- ZnO (P63mc) with Mo on 2.08% of the Zn sites (8.8×10²⁰ cm⁻³), periodic array of neutral dopants, at the undoped r2SCAN lattice, no spin-orbit coupling: TASK on r2SCAN geometries (remark: not checked against measurements) Mo character of the CBM 1.4 %, CB edge exchange splitting (minority spin minus majority spin) 0.051 eV